First-principles data

IrPTe (space group Pca21) by r2SCAN meta-GGA -> effective mass of electrons 0.66 mₑ
CsNa3Hg4F12 (space group Im-3) by r2SCAN meta-GGA -> effective mass of electrons 0.48 mₑ
RbPb2CeCl8 (space group P2/m) by r²SCAN+U -> effective mass of electrons 25.00 mₑ
Tl2AuAsBr6 (space group P1) by r²SCAN+rVV10 -> effective mass of electrons 0.48 mₑ
YInS3 (space group Ama2) by r²SCAN+rVV10 -> effective mass of electrons 0.63 mₑ
C11H8Br3O7Re (space group P-1) by r²SCAN+rVV10 -> effective mass of electrons 23.00 mₑ
NaCo5S8 (space group C2/m) by r2SCAN meta-GGA -> effective mass of electrons 1.40 mₑ
CuGa5S8 (space group P-42m) by r2SCAN meta-GGA -> effective mass of electrons 0.25 mₑ
Fr2Rb3AtO6 (space group C2/m) by r2SCAN meta-GGA -> effective mass of electrons 0.60 mₑ
CdAl4S7 (space group Pmn21) by r²SCAN+rVV10 -> effective mass of electrons 0.47 mₑ
K2GeSi6O15 (space group Cc) by r2SCAN meta-GGA -> effective mass of electrons 0.50 mₑ
cubic perovskite potassium manganese trifluoride by r²SCAN+U -> effective mass of electrons 0.53 mₑ
antimony selenide iodide (space group Pnma) by r²SCAN+rVV10 -> effective mass of electrons 0.33 mₑ
Cs3Er2YS6 (space group C2/m) by r²SCAN+rVV10 -> effective mass of electrons 0.47 mₑ
AgTe2F9 (space group P-1) by r2SCAN meta-GGA -> effective mass of electrons 7.50 mₑ
KZnBe3F9 (space group P-6c2) by r2SCAN meta-GGA -> effective mass of electrons 0.66 mₑ
Tl3WO3F3 (space group R3) by r2SCAN meta-GGA -> effective mass of electrons 0.84 mₑ
LiSi2B (space group P42/nmc) by r2SCAN meta-GGA -> effective mass of electrons 0.53 mₑ
lacunar spinel GaTi4S8 by HSE06 hybrid DFT -> effective mass of electrons 0.75 mₑ
Ca2Ag3USe6 (space group C2/m) by r²SCAN+rVV10 -> effective mass of electrons 2.80 mₑ
Sr4Se3S (space group P2/c) by r²SCAN+rVV10 -> effective mass of electrons 0.40 mₑ
RaAg2GeS4 (space group I-42m) by r2SCAN meta-GGA -> effective mass of electrons 0.23 mₑ
K2Ag2PuSe4 (space group C2/m) by r²SCAN+rVV10 -> effective mass of electrons 7.10 mₑ
Li3GaSiO5 (space group Pna21) by r2SCAN meta-GGA -> effective mass of electrons 0.59 mₑ